- the reaction Rh(cod)(Cp)* → Rh(cyclo[CCHCHCHCH])(cod)* + H* on Rh(111) precovered with 7.6 O per nm², 1.57 nm² cell, cod: 1,5-cyclooctadiene: harmonic transition-state theory on r2SCAN+rVV10//rev-vdW-DF2 (remark: the same calculation in rev-vdW-DF2 missed its lab check on clean surfaces' barriers; the layer has a lower arrangement that the search missed; the layer rearranges into a higher form than its reference, and a lower one may exist; the search may have missed a lower arrangement of the layer; any barrier to entering the layer is left out; the slab's lower magnetic state isn't used; may be too fast, as any rise to the separated fragments isn't counted) log10 of the reactive sticking probability at 300 °C, assuming no blocking by the layer 0.0
- elementary step MoO2Br2* → MoOBr2* + O* on B-covered Mo(321) with 16.2 preadsorbed B atoms per nm², supercell area of 1.11 nm²: harmonic transition-state theory on optB88-vdW//rev-vdW-DF2 (remark: the same calculation in rev-vdW-DF2 missed its lab check on clean surfaces' barriers; the barrier may be too high, as the path starts above the reactants' lowest state; the surface itself rearranges; the layer rearranges into a higher form than its reference, and a lower one may exist; the search may have missed a lower arrangement of the layer; a lower path, on which other bonds change too, may exist; may be too fast, as any rise to the separated fragments isn't counted; further bonds break past the saddle) log₁₀ of the surface reaction probability per collision from the gas phase at 300 °C 0.0
- elementary step RuCl4* → RuCl3* + Cl* on B-covered Ru(0001) with 23.6 preadsorbed B atoms per nm², supercell area of 1.02 nm²: harmonic transition-state theory on r2SCAN+rVV10//rev-vdW-DF2 (remark: the same calculation in rev-vdW-DF2 missed its lab check on clean surfaces' barriers; the layer has a lower arrangement that the search missed; the barrier may be far too high, as the path may not begin at the reactant's lowest pose; the layer rearranges into a higher form than its reference, and a lower one may exist; the search may have missed a lower arrangement of the layer; may be too fast, as any rise to the separated fragments isn't counted; may be bound too weakly, as this method favours another spin) log₁₀ of the surface reaction probability per collision from the gas phase at 300 °C 0.0
- reaction IrCp(CO)2* → Ir(CO)2* + (Cp)* on Ir(111) precovered with 5.6 CO per nm², supercell area of 1.61 nm²: harmonic transition-state theory on r2SCAN+rVV10//rev-vdW-DF2 (remark: the same calculation in rev-vdW-DF2 missed its lab check on clean surfaces' barriers; may be too fast, as any rise to the separated fragments isn't counted) log10 of the reactive sticking probability at 300 °C, assuming no blocking by the layer 0.0